DFT results

Calculations on the band of the Si-O stretch of OH bonded to Si (mixed with the bend of OH bonded to Si; motion of the slab's own bonds; 6 modes per cell) at the reacting site before the step O-SiMe3* + Si2Cl6 → O-Si(SiCl3)Cl2* + SiMe3Cl (earlier: SiMe3(NMe2) binds at O-H and loses NMe2 as HNMe2; SiCl3 = trichlorosilyl) on low-cristobalite SiO$_{2}$(101) (single-silanol coverage: 4.9 nm⁻²) (in-plane cell area of 1.6 nm²) with r²SCAN+rVV10 (remark: such values missed their lab check in r2SCAN+rVV10) yield an intensity-weighted mean harmonic frequency of 917 cm⁻¹ and a harmonic frequency with H replaced by D of 905 cm⁻¹.